First-principles data

When cubic GaLi3 [Fm-3m] is calculated with HSE12s, the frequency of the lowest Γ-point optical mode (negative values denote imaginary frequencies) is 204.2 cm-1.
When cubic S2Zr [Fd-3m] is calculated with HSE06, the frequency of the lowest Γ-point optical mode (negative values denote imaginary frequencies) is 58.72 cm-1.
We ran BLYP on tetragonal Ba2Cl2MgS2 [I4/mmm] and found that its frequency of the lowest Γ-point optical mode (negative values denote imaginary frequencies) is 25.65 cm-1, its relative permittivity ε_r (electronic contribution, averaged over directions) is 3.819, its mean long-wavelength refractive index is 1.954 and its linear birefringence (e-ray index minus o-ray index) is -0.069.
We ran HSE06 on Zr6AgIn [Pm-3] and found that its frequency of the lowest Γ-point optical mode (negative values denote imaginary frequencies) is 97.52 cm-1.
We ran PET-OMAD-S (machine-learned potential) on Ir4NiSi2 [R-3m] (+3% biaxial strain in the (0001) plane) and found that its frequency of the lowest Γ-point optical mode (negative values denote imaginary frequencies) is 89.77 cm-1.
When tetragonal As2BiCsZn4 [P4/mmm] (under uniaxial strain of +1% in the [001] direction) is calculated with PBEsol, the frequency of the lowest Γ-point optical mode (negative values denote imaginary frequencies) is -35.60 cm-1.
We ran PET-OMAD-S (machine-learned potential) on Cd5ZnSSe5 [R3] and found that its frequency of the lowest Γ-point optical mode (negative values denote imaginary frequencies) is 35.57 cm-1.
We ran r2SCAN on rhombohedral Co3MoSi4 [R3] and found that its frequency of the lowest Γ-point optical mode (negative values denote imaginary frequencies) is 147.6 cm-1.
We ran PBEsol on scheelite-type CaMoO4 [I41/a] and found that its frequency of the lowest Γ-point optical mode (negative values denote imaginary frequencies) is 104.8 cm-1.
We ran LDA on monoclinic SSb2SeTe [P2/m] and found that its frequency of the lowest Γ-point optical mode (negative values denote imaginary frequencies) is 51.50 cm-1.
We ran GFN1-xTB (tight binding) on tetragonal Pd8Re [I4/mmm] and found that its frequency of the lowest Γ-point optical mode (negative values denote imaginary frequencies) is -32.11 cm-1.
When anatase TiO2 [I41/amd] (-0.75% uniaxial strain along [100]) is calculated with PBEsol, the frequency of the lowest Γ-point optical mode (negative values denote imaginary frequencies) is 134.5 cm-1, the relative permittivity ε_r (electronic contribution, averaged over directions) is 6.646 and the mean long-wavelength refractive index is 2.578. As measured, unstrained TiO2 (anatase, I41/amd) has an electronic permittivity of 6.25 (at 600 nm) and a refractive index of 2.5 (visible light, approximate average value).